Compound; System; Theory; Result
first transition state in the aqueous cleavage of the Si-Sb bond of SiH2(OH)-SbH2 (a cluster model of antimony-doped silicon) by HF with H3O⁺; "3 further explicit waters, etchant at 1 mol/L, its parts already together, associative path; at this point: Si-F forms and H transfer"; ωB97M-V/SMD//B3LYP-D4; "Si-Sb Wiberg bond order (bond to the leaving group) 0.98; intrinsic atomic orbital charge on the central Si 0.88 e; intrinsic atomic orbital charge on the leaving Sb 0.18 e; Si-F Wiberg bond order (forming bond) 0.20"
first transition state in the aqueous oxidation of the Si-Sb bond of SiH2(OH)-SbH2 (a cluster model of antimony-doped silicon) by H2O2 with HCl; "3 further explicit waters, etchant at 1 mol/L, its parts already together, multistep oxidation; at this point: Si-O forms and H transfer"; ωB97M-V/SMD//B3LYP-D4; "Si-Sb Wiberg bond order (bond to the leaving group) 0.93; intrinsic atomic orbital charge on the central Si 0.88 e; intrinsic atomic orbital charge on the leaving Sb 0.15 e; Si-O Wiberg bond order (forming bond) 0.38"